Simulation summary

Calculations on Be2TiO4 (Cmmm, #65) with DFT (r2SCAN) yield a net spin moment of 0.00 μB/atom.
With DFT (r2SCAN), we obtain for Mo3Re (Pm-3n) a net spin moment of 0.00 μB/atom.
Calculations on ordered Nb3Sn0.25Ge0.75 (P-1, #2) with DFT (r2SCAN) yield a net spin moment of 0.00 μB/atom.
Calculations on Sr2GaGeO6 (Fm-3m) with r2SCAN+rVV10 (remark: the magnetic order is undecided) yield a net spin moment of 0.10 μB/atom.